Simulation summary

magnesium tin sulfide (Mg$_2$SnS$_4$) (Cmc2$_1$) / GW (G0W0@HSE06) / calculated band gap E$_g$: 2.1 eV [measured: Mg2SnS4 (orthorhombic, Pnma): band gap = 2.05 eV (approximate)]
pseudobrookite-type MgTi$_2$O$_5$, (010) plane strained biaxially by -0.8% / HSE06 / calculated band gap E$_g$: 4.4 eV [measured: unstrained MgTi2O5 (pseudobrookite, Cmcm): band gap = 3.4 eV]
intermetallic Co$_2$Ni$_3$Pt$_5$Cu$_6$ (P1), P1-ordered, unlike-pair fraction 47% / HSE06 / calculated band gap E$_g$: 0.0 eV
VBSe (R$\bar{3}$m), constrained to the NbBSe lattice / HSEsol / calculated band gap E$_g$: 0.0 eV
Ge3O4 (Pbam), +1.12% shear strain between [100] and [010] / r2SCAN / calculated band gap E$_g$: 1.8 eV
ZnAlSbS (R3m), constrained to the CdAlSbS lattice / r2SCAN / calculated band gap E$_g$: 0.2 eV
NaZrPO$_5$ (C2/c), (001) plane strained biaxially by +1.2% / HSE06 / calculated band gap E$_g$: 5.9 eV
intermetallic FeZn$_{12}$ (Im$\bar{3}$) / HSE06 / calculated band gap E$_g$: 0.0 eV
C9H4Cl3IO (P-1), at 1.5 GPa / HSE06+D3(BJ) / calculated band gap E$_g$: 4.2 eV
Sn$_3$SeTe$_2$ (C2/c), biaxially strained by -2.4% in the (001) plane, cell otherwise fixed / HSE06 / calculated band gap E$_g$: 0.0 eV
scheelite SrWO$_4$ (I4$_1$/a), +3% strain along [110], no Poisson relaxation / DD-RSH-CAM / calculated band gap E$_g$: 7.8 eV
ThSi2-type BaGe2 (I41/amd) / PBEsol / calculated band gap E$_g$: 0.0 eV [measured: BaGe2 (orthorhombic, Pnma): band gap = 1.0 eV]